With r²SCAN+rVV10, we obtain for Ba3Ce2P6Pa (space group C2/m) an electrons per atom (filled shells, Ba 5p) of 6.0, a band centre from the Fermi level (filled shells, Ba 5p) of -13.11 eV, an electrons per atom (filled shells, Ce 5d) of 2.1, an electrons per atom (filled shells, Ce 4f) of 1.0, a band centre from the Fermi level (filled shells, Ce 4f) of -0.54 eV and an electrons per atom (filled shells, Pa 6d) of 3.0.
With r²SCAN+U, we obtain for Tl3MoF7 (space group Cm) an electrons per atom (filled shells, F 2p) of 5.6 and a band centre from the valence band top (filled shells, F 2p) of -4.08 eV.
With r2SCAN, we obtain for Hf2SnTa (space group P4/mmm) an electrons per atom (filled shells, Sn 5p) of 3.0 and a band centre from the Fermi level (filled shells, Sn 5p) of -3.04 eV.
Calculations on Fr3MoF8 (space group I-42m) with r²SCAN+U yield an electrons per atom (filled shells, Mo 4d) of 3.1, a band centre from the valence band top (filled shells, Mo 4d) of -4.72 eV, an electrons per atom (filled shells, F 2p) of 5.6 and a band centre from the valence band top (filled shells, F 2p) of -3.33 eV.